First-principles data

An O atom (bonded to 1 In, 1 Ga and 1 Zn; 3.79 Å from the defect) at interstitial H (charge -1; as H on metal; nearest metals In at 1.8 Å, In at 1.9 Å, Zn at 2.8 Å, Zn at 3.0 Å and Zn at 3.3 Å) in amorphous InGaZnO₄ with a low mass density of 5.24 g cm⁻³ was studied in HSE06 on r2SCAN geometries (remark: such values missed their lab check; a learned potential made the glass; usually not the lowest form at this charge; includes a lasting rearrangement of the glass; the sign means little, as η is near 1), where its electric quadrupole coupling constant C_Q of the O-17 nucleus equals 4.93 MHz.